First-principles data

formula & space group & theory & volume [Å³/atom] \\
\hline
HfZrSi2O8 & Pm & SevenNet-l3i5 (machine-learned potential) & 17.5 \\
bismuth disulfide (BiS$_2$) & P$\bar{3}$m1 & r²SCAN+D3(BJ) & 23.6 \\